DFT results

Formula & Symmetry & Case & Method & Remark & Result \\
\hline
HfZrPtN & P-6m2 & - & LAK & - & mean density of states in a window of roughly ±0.2 eV centred on EF 0.679 states/eV per atom \\
Mn5Co & P-62m & - & MEAM (force field) & - & lowest zone-center optical phonon frequency (negative if imaginary) 118.5 cm-1 \\
Cs₂LiScCl₆ (cesium lithium scandium chloride) & #225 & pressurized to 1 GPa & r2SCAN meta-GGA & - & lowest zone-center optical phonon frequency (negative if imaginary) 60.35 cm-1; average ε∞ 3.043; static refractive index n(0) averaged over directions 1.745; double refraction (ne − no) 0.000 \\
SrCdOTe & #186 & - & vdW-DF2 & - & single-crystal elastic constant C13 26.33 GPa; single-crystal elastic constant C33 56.83 GPa; single-crystal elastic constant C44 17.44 GPa; VRH Poisson's ratio 0.303; longitudinal sound velocity vl (polycrystalline) 3.594 km/s; polycrystalline shear wave velocity 1.911 km/s \\
Rb₂LiAlF₆ (rubidium lithium aluminum fluoride) & #164 & - & MGGAC & - & electron band mass 0.56 m₀ \\
Mn2CoB2 & Cmmm & - & HSE06 hybrid DFT & - & total magnetic moment per atom 1.61 μ_B/atom \\
Tl3InP2As2 & C2 & - & r2SCAN meta-GGA & without LO-TO splitting & highest-frequency Γ mode without LO–TO splitting 304 cm-1 \\
Mg-Ni-Ag-In compound MgNiAgIn & #216 & - & MACE-MPA-0 (machine-learned potential) & - & bulk modulus K 88 GPa \\
ordered Sn₀.₇₅Ge₀.₂₅O₂ & #12 & - & HSE06 hybrid DFT & - & calculated minimum direct energy gap 2.864 eV \\
Mg-Zn-Al compound MgZnAl & #107 & - & PET-MAD-S 1.6 (machine-learned potential) & without LO-TO splitting & highest-frequency Γ mode without LO–TO splitting 248 cm-1 \\
Au₂ZnSiTe₄ & #82 & - & r2SCAN+rVV10 & doubtful: the gap is so narrow that the bands may be inverted & direction-averaged hole mass mh (harmonic mean) 0.062 m₀ \\
Sr₂Ir₂AlSi (strontium iridium aluminum silicide) & #99 & biaxial ε∥ = -3%, (001) plane & DFT-LDA & - & cell volume per atom 21.7 Å3/atom \\